Computed values

α-cristobalite SiO2(101) with 4.9 Q³ silanols/nm², O atom (in C10H10O3Sc; bonded to 2 O) of the adsorbed product of the step O-Sc(C5H5)2* + O3 → O-Sc(C5H5)(C5H5O3)* (earlier: ScCp3 binds at O-H and loses Cp as CpH), coverage 0.61 per nm² by r²SCAN+rVV10 (remark: the product may have lower forms) -> shortest O–O bond length 1.43 Å, length of the longest oxygen–oxygen bond 1.47 Å, height above the topmost non-hydrogen atom of the adsorbate-free surface 1.2 Å